{"compound": "amorphous phase of InGaZnO4 (270 K/ps quench)", "system": "O atom (bonded to 1 In, 1 Ga and 1 Zn at 1.80 to 2.25 Å), melt-quench model no. 4, without defects", "method": "LAK on r2SCAN geometries", "remark": "such values missed their lab check; a learned potential made the glass; the sign means little, as η is near 1", "C_Q(¹⁷O) [MHz]": 4.02}